DFT results

Q: What does PBEsol on HSE06 geometries give for a complex of arsenic on the silicon site and a fluorine interstitial in quartz (SiO2) [P3221, No. 154] (charge -1, spin 1/2, about C1 symmetry, nucleus: O with 1 Si at 1.59 Å and 1 As at 1.85 Å, 1.85 Å from the atom with the most spin) (remark: this charge is never the stable one)?
A: The isotropic part of the ¹⁷O hyperfine tensor is -68.6 MHz, the ¹⁷O anisotropic hfi parameter (A∥ − a)/2 is -25.8 MHz and the net spin within the atom's Voronoi cell is 0.156 electrons.

Q: What does PBEsol ΔSCF on r²SCAN geometries give for Pt on Zr's site in monoclinic ZrO2 [P21/c] (charge -2, atom: O with 1 Pt at 2.05 Å and 3 Zr at 2.15 to 2.23 Å, 2.1 Å from the defect) (remark: such values missed their lab check)?
A: The O 1s core-level shift relative to the same site in the perfect crystal is 0.12 eV and the O 1s core-level shift with respect to the site-averaged pristine bulk value is 0.35 eV.

Q: What does HSE06 on r²SCAN+rVV10 geometries give for polar o-phase HfO2 (Pca2_1) doped with Ca on 3.12% of cation sites, with 1.56% of the O sites vacant for charge compensation and a further 1.56% vacant uncompensated (fully relaxed, one Hf31CaO62 SQS, lowest unconstrained polarization switching pathway found for 32 f.u.) (remark: not checked against measurements; a path that begins at a vacancy wasn't tried)?
A: The switching barrier Eb is 65.6 meV per formula unit.

Task: estimate the GGA-PBEsol result for the band of the bend of NH bonded to two Si (mixed with the antisymmetric Si-N stretch of NH bonded to two Si; 9 modes per cell) on β-Si3N4(0001) with 6.0 Cl and 6.0 NH per nm² (1.5 nm² cell) (remark: not checked against measurements; rough, from few k-points).
Answer: sum of the two in-plane components of the infrared intensity per cell 3600 km/mol

Q: What does LC-ωPBE-D3(BJ)/SMD//B3LYP-D4 with no outer waters give for the aqueous conversion of [Ti(C6H8N3O2)(OH)3] (distorted octahedral, singlet, ligand bound by 1 amine N, 1 carboxyl O and 1 ring N, protonated at ring N) to [Ti(C6H8N3O2)(OH)3(H2O)] (octahedral, singlet, ligand bound by 1 amine N and 1 carboxyl O, protonated at ring N) (balanced by liquid water; ligand, in any protonation state: L-histidinate) (remark: not checked against measurements)?
A: The standard ΔG at 25 °C is 28.5 kJ/mol.

Q: What does r²SCAN-D4//ωB97X-D3(BJ) give for the gas-phase dissociation InMe2(OPh) → InMe(OPh) + CH3 (remark: not checked against measurements)?
A: The bond dissociation energy at 0 K is 2.38 eV.

Q: What does r²SCAN on r²SCAN+rVV10 geometries give for a free-standing (110) film of 10 cation layers cut from rock salt (Fm-3m) MgO (2×2 cell, with 2 HF taken up on each face per 50 Å² cell) (remark: not checked against measurements; sensitive to the arrangement of H)?
A: The magnitude of the vacuum-level step across the film is 0.00 eV.

Q: What does r²SCAN give for hexagonal TaN [P-6m2, No. 187] (WC-type phase, uniaxially strained normal to (11-20), no Poisson relaxation) (remark: not checked against measurements)?
A: The σ_ideal (uniaxial strain, first true-stress peak) is 72.5 GPa, the engineering tensile strain at peak stress is 27 % and the ideal strength normalized by the longitudinal modulus is 0.107.

Task: estimate the r²SCAN+rVV10//rev-vdW-DF2 result for the step in which adsorbed CH2C(O)O and adsorbed O react to give adsorbed CHC(O)O and adsorbed OH on Rh(111) (remark: not checked against measurements; the slab's lower magnetic state isn't used).
Answer: reaction energy with each species adsorbed separately 0.63 eV

Q: What does r²SCAN give for an unsupported nanowire of diameter 0.44 nm with its axis along [100], made of tetragonal TaAs [I41md, No. 109] (3 atoms/cell, cell formula TaAs2) (remark: this method missed its lab check on elements' work functions; the relaxation wasn't fully converged; magnetic here, unlike the bulk, perhaps spuriously)?
A: The work function is 4.45 eV.

Task: estimate the transition-state theory on CCSD(T)//PBE0-D3(BJ) result for the gas-phase reaction Ga(OMe)3 + H2S → Ga(OMe)2(SH) + MeOH (remark: not checked against measurements; the reactants first form a complex; the barrier from the reactants' complex may be much higher).
Answer: decadic logarithm of the rate per molecule (s⁻¹) at T = 200 °C with 100 Pa of the co-reactant 3.6, decadic logarithm of the rate per molecule (s⁻¹) at T = 300 °C with 100 Pa of the co-reactant 3.4 and decadic logarithm of the rate per molecule (s⁻¹) at T = 400 °C with 100 Pa of the co-reactant 3.2

Task: estimate the ωB97M-V/SMD//B3LYP-D4 result for the first transition state in the aqueous cleavage of the Si-N bond of Si(NH2)2(OH)-NHSiH3 (a cluster model of silicon nitride) by HF with H3O⁺ (3 further explicit waters, etchant at 1 mol/L, its parts already together, associative path; at this point: Si-F forms and H transfer).
Answer: Si-N Wiberg bond order (bond to the leaving group) 0.83, IAO charge on the central Si atom 1.82 e, leaving-nitrogen IAO charge -1.19 e and Si-F WBO (bond being formed) 0.08